monoclinic K3Ca2RuO6 (space group C2/m) was studied in DFT (r2SCAN), where its hole eff. mass (a direction) equals 3.0 m_e.
Within r2SCAN+rVV10, Cs4HTeI (space group I4mm) is found to have a m* of holes parallel to the (001) plane of 1.8 m_e.
Within DFT (r2SCAN), Rb3NaBe2H8 (space group P-3m1) is found to have a m* of holes parallel to the (001) plane of 4.2 m_e and a hole effective mass along the c axis of 0.82 m_e.
Within DFT (r2SCAN), monoclinic OsSbTe (space group P2_1/c) is found to have a hole effective mass at 2 degrees from the crystallographic a direction of 0.93 m_e, a hole effective mass along b of 1.5 m_e and a hole effective mass at 2° from the c* axis of 2.1 m_e.
orthorhombic Sr3H5Br (space group Cmcm) was studied in DFT (r2SCAN), where its hole eff. mass (a direction) equals 0.60 m_e, its hole effective mass along the c axis equals 0.61 m_e and its hole effective mass along b equals 8.8 m_e.
tetragonal SrAu2Br8 (space group I422) was studied in r2SCAN+rVV10, where its m* of holes parallel to the (001) plane equals 3.6 m_e and its hole effective mass along the c axis equals 1.7 m_e.
Within r2SCAN+rVV10, Ba4AsCl5 (space group Immm) is found to have a hole eff. mass (a direction) of 1.4 m_e and a hole effective mass along b of 13 m_e.
rhombohedral Li8HfO6 (space group R-3) was studied in DFT (r2SCAN), where its m* of holes parallel to the (001) plane equals 3.9 m_e and its hole effective mass along the c axis equals 1.6 m_e.